First-principles data

Within HSE06-D3(BJ)//r2SCAN+rVV10 with a CCSD(T) cluster correction, the etch step (*Si)3CH + NF2(g) → (*Si)3C• + NHF2(g) (NF2• taking H) on H-terminated 4H-SiC(000-1) (one H per surface C atom) (computational cell spanning 0.98 nm² in the surface plane) (remark: this method missed its lab check on barriers; on the hexagonally stacked one of this polytype's two terraces; semilocal DFT tends to lower or remove radicals' barriers; the product is barely a minimum) is found to have a reverse barrier from the adsorbed products of 0.15 eV. Within LAK on r2SCAN geometries, a Ga atom (bonded to 6 O; 2.66 Å from the defect) at interstitial H (charge -1; as a hydroxyl; nearest metals Ga at 2.3 Å, Ga at 2.5 Å, Ga at 2.5 Å, Ga at 2.6 Å and Ga at 2.7 Å) in amorphous In-Ga-Zn oxide (In:Ga:Zn = 1:4:1) (remark: such values missed their lab check; a learned potential made the glass; it may ionize in a larger cell; metals trap two of the electrons, and in HSE06 such forms are almost never as stable as charge +1) is found to have a ⁷¹Ga C_Q of 14.3 MHz. Within HSE06 ΔSCF on r2SCAN+rVV10 geometries, a Cl atom (bonded to 2 La of the surface; accepting 3 H bonds from O) of reacted SiMe3Cl (split into C3H9Si (on O) and Cl (on La)) on hydroxylated (0001) surface of hexagonal La2O3 with 10.0 OH groups per nm² (surface coverage 0.83 nm⁻²) (remark: its lab check passed, but had no case like this; one of several forms of this termination; the surface is metastable, as it has a lower form; other products may be lower; a little less sure, as it converged slowly) is found to have a Cl 2p3/2 core-level binding energy (CLBE, from the surface's pre-adsorption vacuum level, aligned to one measured peak) of 201.39 eV. Within PBEsol on HSE06 geometries, Ni_Si in Si2N2O (Cmc2_1, no. 36) (charge +1, spin 5/2, about C1 symmetry, nucleus: Si with 1 O at 1.61 Å and 3 N at 1.71 to 1.75 Å, 3.04 Å from the atom with the most spin, mean of 2 alike) is found to have a spin density integrated over the atom's Voronoi cell of 0.012 electrons. Within HSE06-D3//r2SCAN+rVV10, Ta(NtBu)(NEt2)3 adsorbed on hydroxylated rutile SnO2(110), with 4.7 terminal OH and 4.7 bridging OH per nm² (coverage 0.58 per nm², reacted: TaC16H40N4 (with H from the surface, on O)) (remark: not checked against measurements; depends on the slab's thickness; other products may be lower) is found to have an energy of reactive adsorption from the gas phase, negative for exothermic adsorption of -2.01 eV. H3PO4-promoted Si–N hydrolysis of the silicon nitride model cluster Si(OH)3-NHSiF3 in water (3 additional explicit H₂O, etchant at 1 mol L⁻¹, associative reaction path) was studied in ωB97M-V/C-PCM//B3LYP-D4 (remark: this method missed its lab check; in ωB97M-V/SMD it lies below a neighboring minimum, so is no barrier from that side), where its Gibbs free energy change from the isolated reactants to the second transition state (hydrogen transfer) at 25 °C equals 54.0 kJ mol⁻¹ and its TS3 free energy vs. free reactants (Si-N bond rupture, 25 °C) equals 41.9 kJ mol⁻¹. Within DD-RSH-CAM, Re_Ga in Ga7AlAs8 (F-43m, no. 216) (alloy with ordered site occupancy, 4a crystallographic site with 4 adjacent arsenic atoms, 2.46 Å away on average) (remark: a charge may not be stable) is found to have a lowest stable charge state q of -1 e. Within LC-ωPBE-D3(BJ)/SMD//B3LYP-D4, OH⁻-induced splitting of SiH2(GeH3)-GeH3 (SiGe model cluster) at its Si–Ge bond under aqueous conditions (4 additional explicit H₂O, etchant at 1 mol L⁻¹, associative reaction path) (remark: this method missed its lab check; the change with temperature is unreliable; ωB97M-V's barriers for Ge and SiGe are far above those from measured etch rates) is found to have a decadic logarithm of the Eyring–Polanyi rate per bond in s⁻¹ at 80 °C with etchant at 1 mol dm⁻³ of 3.0. Within HSE06 on r2SCAN geometries, a Ga atom (bonded to 4 O; 3.24 Å from the defect) at interstitial H (charge +1; as a hydroxyl; nearest metals Zn at 2.3 Å, Ga at 2.4 Å, Zn at 2.5 Å, Ga at 2.7 Å and Ga at 3.2 Å) in amorphous Ga-Zn-O with Ga:Zn = 2:1 (remark: such values missed their lab check; a learned potential made the glass; includes a lasting rearrangement of the glass) is found to have a ⁷¹Ga C_Q of -16.6 MHz. Within DFT-r2SCAN, FeAl (Pm-3m, no. 221) (stretched along [111], otherwise unconstrained) (remark: a lower, probably false magnetic state was set aside; run without spin, though a magnetic state lies lower at the highest stress; past the first instability in r2SCAN) is found to have a strain perpendicular to both the pulling direction and [1-10] at 32.5% axial extension of -6.1 %. monoclinic (P21/c) Hf0.25Zr0.75O2 with Al on 12.5% of the cation sites and compensating vacancies on 3.12% of the O sites (stress-free, one quasi-random Zr21Hf7Al4O62 cell) was studied in DFT-r2SCAN, where its orientationally averaged static dielectric constant, clamped cell equals 19.6, its lowest eigenvalue of the clamped static dielectric tensor equals 16.0, its intermediate principal static dielectric constant (strain-clamped) equals 21.2 and its largest principal static relative permittivity ε^S equals 21.7. MeSH adsorbed on bare monoclinic ZrO2(-111) (molecular adsorption, coverage 0.75 nm⁻²) was studied in HSE06-D3//r2SCAN+rVV10 (remark: not checked against measurements; at best metastable, as a reacted form is lower in r2SCAN+rVV10), where its adsorbate binding energy Eb (more negative = stronger binding) equals -1.12 eV. An O atom (bonded to 3 Ga at 1.87 to 1.91 Å) in amorphous In-Ga oxide (In:Ga = 1:2) (defect-free, quenched sample 5) was studied in LAK on r2SCAN geometries (remark: such values missed their lab check; a learned potential made the glass), where its ¹⁷O quadrupolar coupling constant C_Q equals 5.52 MHz. The Au_Si-Na_i complex in diamond cubic Si (Fd-3m, no. 227) (charge -1, spin 1/2, about C1 symmetry, nucleus: Si with 4 Si at 2.33 to 2.36 Å, 5.94 Å from the atom with the most spin) was studied in r2SCAN on HSE06 geometries, where its spin density integrated over the atom's Voronoi cell equals 0.029 electrons. Within B3LYP-D4/C-PCM, the third transition state in the aqueous cleavage of the Si-O bond of SiF-O at a corner of the prism Si6O9, on the edge between its two triangles, whose other corners bear H (a cluster model of SiO2) by H3PO4 (3 further explicit waters, etchant at 1 mol/L, associative path; at this point: H transfer) is found to have an interatomic distance r(Si-O) for the bond to the departing group of 1.882 Å and a magnitude of the imaginary wavenumber of 352 cm^-1. the gas-phase reaction ZrCl3(NHtBu) → ZrCl3(NH2) + Me2C=CH2 was studied in ωB97M-V//PBE0-D3(BJ) (remark: not checked against measurements), where its free energy change ΔG for the reaction at 500 K, 1 bar equals -23 kJ mol⁻¹. Pt_Sr in cubic SrTiO3 (Pm-3m, no. 221) (chemical potentials referenced to the elemental phases) was studied in r2SCAN with HSE06 band edges (remark: not checked against measurements), where its formation energy (EF = Eg/2) equals 8.06 eV and its thermodynamically stable charge state at EF = E_VBM + Eg/2 equals 0.00 e. Within DFT-r2SCAN, an In atom (neighbours O at 2.09, 2.11, 2.12, 2.25 and 2.28 Å; nearest metal Zn at 3.06 Å; 4.1 Å from the defect) at an O vacancy holding one H (charge 0; as H on metal; the missing O was bonded to 1 In, 1 Ga and 2 Zn; nearest metals Ga at 2.0 Å, Zn at 2.2 Å, In at 2.3 Å, Zn at 2.4 Å and In at 3.5 Å) in amorphous InGaZnO4 (remark: a learned potential made the glass; it may ionize in a larger cell; this form is never the stable one in HSE06) is found to have a l = 0 component of the spin population in the atom's PAW augmentation sphere of 0.007 electrons, an on-site p spin magnetisation within the PAW radius of 0.003 electrons and a net spin of d character in the atom's projector augmented-wave sphere of 0.001 electrons. One Ne atom in a-HfAl2O5 (at one cell's bottleneck, in a ring of 2 Al, 2 Hf and 4 O atoms, centred 1.65 Å from the nearest atom of the undisturbed glass, closest contact Ne to Al 2.15 Å) was studied in r2SCAN+rVV10 (remark: a learned potential made the glass), where its length of the diffusive jump over the energy barrier equals 4.7 Å, its max net atomic shift over the hop (glass atoms only) equals 0.2 Å, its migration energy Em for that individual jump from its shallower side, computed with coarser settings equals 1.84 eV and its energy barrier for that single jump from its lower-energy side at coarser settings equals 2.31 eV. Random substitution of iridium by titanium in Ir (Fm-3m, no. 225) (concentration of 12.0 per 100 host sites) was studied in DFT-PBEsol, where its atomic RMSD from ideal lattice sites equals 0.04 Å and its peak principal strain w.r.t. the perfect crystal of equal volume, any cell, error up to 2 percentage points equals 0.1 %. Within HSE06-D3(BJ)//r2SCAN+rVV10, the reaction Fe(hfac)2* + F* + Hhfac(g) → Fe(hfac)3* + HF(g) at a top Fe atom (originally bonded to 5 F) on (01-12) FeF3 at the fivefold site (simulation cell with a 1.33 nm² cross-section parallel to the surface) (remark: not checked against measurements; a state may be metastable; crowded by its periodic images) is found to have a reaction energy ΔE for taking up the ligand of 0.18 eV. the gas-phase insertion SiH2I2 + GeH2 → GeH2ISiH2I was studied in ωB97X-D3(BJ), where its bond length r(Si–I) (reactant 1, reacting bond) equals 2.41 Å, its Si–I Mayer bond order in the first reactant (reacting bond) equals 1.18 and its Si partial charge in the first reactant (Hirshfeld scheme) equals 0.24 e. a single Ni adatom at a B step (with a triangular microfacet) of Pd(111) was studied in transition-state theory on RPBE with PBEsol's prefactor (remark: the same calculation in r2SCAN+rVV10 missed its lab check on barriers; the slab's magnetism may be an artefact; only a scale, as the barrier is under 3 kT), where its rate constant k(400 °C) per path for terrace hops equals 2.3e+11 s⁻¹. an O vacancy near the o-Hf0.5Zr0.5O2(100)/a-Al2O3 interface (d = 3.4 Å from interface 1 into a-Al2O3, local coordination 3 × Al) was studied in DFT-HSE06 (remark: one site in one model; the defect moves or rebonds away from this site; a lower structure may be missing; this method missed its lab check; includes rebonding), where its 1D configuration coordinate offset ΔQ, charge states +2/0 equals 10.8 amu^½ Å.